DFT-LDA predicts that tetragonal B₂AsP (P4̄m2) (4/4 superlattice) has a V/N of 12.4 A^3/atom.
HSE06 hybrid DFT gives tetragonal HgBeSi₂As₄ (I4̄) a calculated band-gap energy of 1.72 eV.
TPSS predicts that Th2CuAgP2O2 (P-4m2) has a density of electronic states g(E) within roughly 0.4 eV on either side of the Fermi level of 0.043 states/eV per atom.
As measured, V2Ta (Fd-3m) has a bulk modulus of 194 GPa (C15, 298 K). r2SCAN meta-GGA predicts that V₂Ta Laves phase (Fd3̄m) has a bulk modulus B_0 of 207 GPa.
MACE-MPA-0 (machine-learned potential) gives rhombohedral Cu₃KRbCsAsP (R3m) (1/1 superlattice) a bulk modulus B_0 of 12 GPa.
HISS gives rhombohedral indium(I) selenide (R3̄m) a density of electronic states g(E) within roughly 0.4 eV on either side of the Fermi level of 0.266 states/eV per atom.
BLYP predicts that HgGeSb2 (I-42d) (remark: doubtful: it includes the strain energy of another functional's geometry) has a ΔH_f of 0.06 eV per atom.
mBEEF predicts that tetragonal In₂Cu₂Au₂NiCo (P4̄m2) (1/1 superlattice) (remark: not the ground state; doubtful: it includes the strain energy of another functional's geometry) has a ΔH_f of -0.09 eV per atom.
r2SCAN meta-GGA gives TaNbPd (P4/nbm) (2 + 2 superlattice) a ρ_calc of 12.11 g/cm^3, an average nearest-neighbor distance ⟨d_NN⟩ of 2.662 angstrom, a unit-cell edge length a of 6.385 angstrom, a cell length c of 10.24 angstrom, an average distance from Ta to its 15 nearest neighbors of 3.091 angstrom and an average distance from Nb to its 15 nearest neighbors of 3.109 angstrom.
HSE06 hybrid DFT predicts that cubic CuBa₂As (Fm3̄m) has a ΔH_f of -0.71 eV per atom.
RPA@r2SCAN gives monoclinic ordered InSeTe₀.₅S₀.₅ (Cm) (1/1 superlattice) a ΔH_f of -0.45 eV per atom.
HSE06 hybrid DFT gives AgIn (Pnma) a calculated band-gap energy of 0.00 eV.
TM gives D019 Ir₃Mo a density of electronic states g(E) within roughly 0.4 eV on either side of the Fermi level of 0.646 states/eV per atom.
r2SCAN+D3(BJ) gives a sheet of NbSeTe (bilayer, 180° twist, Se above a hollow site) (remark: doubtful) a work function of 5.18 eV.
MS2 predicts that trigonal CuAgRbCsTe₂ (P3m1) (1/1 superlattice) has a calculated band-gap energy of 0.51 eV.
SCAN gives tetragonal ordered Ta₀.₅Nb₀.₅FeNi₂ (P4/mmm) (1/1 superlattice) (remark: doubtful: it includes the strain energy of another functional's geometry) a ΔH_f of -0.15 eV per atom.
BEEF-vdW gives a sheet of zinc metastannate a ΔH_f of -1.41 eV per atom.
TASK predicts that tetragonal ordered Hf₀.₅Ti₀.₅GeO₄ (I4̄) (1/1 superlattice) has an onset energy of strong light absorption (abs. coeff. 10/μm) of 3.494 eV, an optical reflectance for 589 nm light of 14.09 %, a refractive index at a wavelength of 589 nm of 2.202, an optical constant k at λ = 589 nm of 0.000, a refractive index at a wavelength of 193 nm of 2.217 and an optical constant k at λ = 193 nm of 0.892.
DFT-LDA predicts that cubic ordered Fe₃Si₀.₅Ge₀.₅ (Pm3̄) (1/1 superlattice) has a magnetocrystalline anisotropy energy (MAE, easy axis positive) of 0.000 meV atom⁻¹, a K_u of 0.000 MJ/m³, an atomic orbital magnetic moment (most magnetic element) of 0.045 Bohr magnetons, a polycrystalline Poisson's ratio ν (Hill average) of 0.301, a longitudinal sound velocity v_l (polycrystalline) of 6.447 km/s and a polycrystalline transverse sound velocity of 3.441 km/s.
RPA@r2SCAN gives trigonal ordered Ta₀.₅Nb₀.₅S₂ (P3̄m1) (1/1 superlattice) a ΔH_f of -1.21 eV per atom.
PBEsol+SOC predicts that tetragonal EuFCl (P4/nmm) has a net spin moment of 2.32 μB/atom.
rev-vdW-DF2+U predicts that orthorhombic Gd₂B₃C₂ (Cmmm) has a density of electronic states g(E) within roughly 0.4 eV on either side of the Fermi level of 0.290 states/eV per atom, a spin polarisation of the electronic states near the Fermi level of -5.42 % and a largest atomic spin magnetic moment of 6.910 Bohr magnetons.
DFT (PBEsol) predicts that tetragonal K₂LuLaF₈ (P4/mmm) (1/1 superlattice) has a ΔH_f of -3.68 eV per atom.
MACE-MPA-0 (machine-learned potential) predicts that monoclinic AgFeCo₈ (P2/m) (1/1 superlattice) has a G_VRH of 76.87 GPa, a Hill Young's modulus E_H of 200.6 GPa, a polycrystalline Poisson's ratio ν (Hill average) of 0.305, a longitudinal sound velocity v_l (polycrystalline) of 5.534 km/s, a polycrystalline transverse sound velocity of 2.931 km/s and a θ_D from elastic constants of 428.6 K.
DFT-LDA gives hexagonal Sr₃Pb₃N₂Bi₂ (P6̄m2) (1/1 superlattice) (remark: doubtful: it includes the strain energy of another functional's geometry) a ΔH_f of -0.46 eV per atom.
DFT (PBEsol) predicts that CrFe2Ru (I-4m2) (remark: doubtful) has a net spin moment of 0.06 μB/atom.
OFR2 predicts that cubic ordered Ta₀.₅Nb₀.₅V₂ (F4̄3m) has a ΔH_f of -0.08 eV per atom.
PET-OMat-S+D3(BJ) (machine-learned potential) gives TlAlPSb (Pmm2) a V/N of 28.1 A^3/atom.
HSE06 hybrid DFT predicts that CoPdGe2 (P21/c) (2 + 2 superlattice) has a calculated band-gap energy of 0.00 eV.
DFT (PBEsol) predicts that Cd2HfAlPd4 (P4/nmm) (2 + 2 superlattice) has a ΔH_f of -0.61 eV per atom.
r2SCAN meta-GGA predicts that orthorhombic TiTa (Pmmm) (1/1 superlattice) has a ρ_calc of 10.70 g/cm^3, an average nearest-neighbor distance ⟨d_NN⟩ of 2.724 angstrom, a unit-cell edge length a of 2.759 angstrom, a cell length b of 4.725 angstrom, a cell length c of 8.173 angstrom and an average distance from Ti to its 11 nearest neighbors of 2.942 angstrom.
HSEsol predicts that eta carbide (Fe₂C) has a density of electronic states g(E) within roughly 0.4 eV on either side of the Fermi level of 0.323 states/eV per atom, a spin polarisation of the electronic states near the Fermi level of -12.15 % and a largest atomic spin magnetic moment of 2.275 Bohr magnetons.